crystal & symmetry & system & functional & remark & density of states N(E) averaged over approximately EF ± 0.4 eV [states/eV per atom] \\
\hline
Br1 Cl1 O2 Os1 & Fmm2 & - & r2SCAN+D3(BJ) & doubtful: the average over energy may be far from the value at the Fermi level itself, and can even change the other way & 0.657 \\
Sc5 Si3 & P6_3/mcm & Bi-for-Si substitution (BiSi), 1 in 12 & r2SCAN+rVV10+SOC & - & 0.616 \\